[HSE06 hybrid DFT] tetragonal MgIn₂SnAs₄ [#121], under an applied pressure of 0.5 GPa: ΔV/V0 = -0.877 %
[r2SCAN+rVV10] SnGe2Sb2Te6 [R3m], at 4 GPa: ΔV/V0 = -8.795 %
[r2SCAN meta-GGA] tetragonal ordered MgSe₀.₅Te₀.₅ [#122], under an applied pressure of 4.5 GPa: ΔV/V0 = -8.273 %
[r2SCAN meta-GGA] Sr2AlO3H [I4mm], at 3 GPa: ΔV/V0 = -2.718 %
[r2SCAN meta-GGA] rhombohedral ordered In₀.₆Al₀.₄As₀.₂Sb₀.₈ [#160], under an applied pressure of 1 GPa: ΔV/V0 = -1.893 %
[r2SCAN meta-GGA] GaAl3N4 [P3m1], at 20 GPa: ΔV/V0 = -7.845 %
[r2SCAN meta-GGA] rhombohedral ordered In₀.₅Al₀.₅N [#166], under an applied pressure of 12 GPa: ΔV/V0 = -4.707 %
[DFT (PBEsol)] tetragonal palladium monoselenide (PdSe) [#131], under an applied pressure of 1.5 GPa: ΔV/V0 = -1.796 %
[r2SCAN meta-GGA] tetragonal ordered MgS₀.₅Te₀.₅ [#122], under an applied pressure of 2 GPa: ΔV/V0 = -3.775 %
[r2SCAN meta-GGA] tetragonal TiNbCoSi₂ [#119], under an applied pressure of 2.5 GPa: ΔV/V0 = -1.605 %
[DFT (PBEsol)] tetragonal InSn [#123], under an applied pressure of 1 GPa: ΔV/V0 = -1.900 %
[r2SCAN meta-GGA] t-zirconium(IV) oxide, under an applied pressure of 5 GPa: ΔV/V0 = -2.514 %
[r2SCAN meta-GGA] BeO [P42/mnm], at 2.5 GPa: ΔV/V0 = -1.174 %
[r2SCAN meta-GGA] AgPbTeF [P4/nmm], at 6 GPa: ΔV/V0 = -8.504 %
[r2SCAN+D3(BJ)] TaMo3Se7Te [P3m1], at 3 GPa: ΔV/V0 = -5.396 %
[r2SCAN meta-GGA] rhombohedral In₆AlAs₆Sb [#160], under an applied pressure of 4 GPa: ΔV/V0 = -5.958 %
[r2SCAN meta-GGA] TaGe2 [P6222], at 10 GPa: ΔV/V0 = -5.318 %
[HSE06 hybrid DFT] Zn2SnSiAs4 [I-42m], at 1.5 GPa: ΔV/V0 = -2.063 %
[r2SCAN meta-GGA] AlBP2 [P3m1], at 2.5 GPa: ΔV/V0 = -2.173 %
[r2SCAN meta-GGA] trigonal Tl₂ZrF₆ [#164], under an applied pressure of 7.5 GPa: ΔV/V0 = -14.30 %
[r2SCAN meta-GGA] orthorhombic PbTi₂O₅ [#59], under an applied pressure of 1.5 GPa: ΔV/V0 = -5.724 %
[r2SCAN meta-GGA] Cs2Ba2AsSb [P4mm], at 2 GPa: ΔV/V0 = -11.10 %
[r2SCAN meta-GGA] rhombohedral ordered Sn₀.₃₇₅Si₀.₆₂₅ [#160], under an applied pressure of 4 GPa: ΔV/V0 = -5.026 %
[r2SCAN+rVV10] tetragonal rhenium nitride tetrachloride (ReNCl₄) [#79], under an applied pressure of 2 GPa: ΔV/V0 = -8.435 %
[DFT (PBEsol)] trigonal Ga₂AlPAs₂ [#156], under an applied pressure of 2 GPa: ΔV/V0 = -2.455 %
[rVV10] MoSbBi [I4/mmm], at 1 GPa: ΔV/V0 = -2.035 %
[HSE06 hybrid DFT] rhombohedral NaSc₂BiO₆ [#146], under an applied pressure of 4 GPa: ΔV/V0 = -2.923 %
[r2SCAN meta-GGA] Cu2CdGeTe4 [I-42m], at 1.5 GPa: ΔV/V0 = -2.696 %
[HSE06 hybrid DFT] trigonal GePb₂Te₃ [#164], under an applied pressure of 4 GPa: ΔV/V0 = -7.242 %
[HSE06 hybrid DFT] rhombohedral TlScF₆ [#148], under an applied pressure of 5 GPa: ΔV/V0 = -22.61 %
[r2SCAN meta-GGA] InAlPAs [P3m1], at 3 GPa: ΔV/V0 = -3.750 %
[r2SCAN meta-GGA] Sr2TiRuO6 [I4/m], at 5 GPa: ΔV/V0 = -2.471 %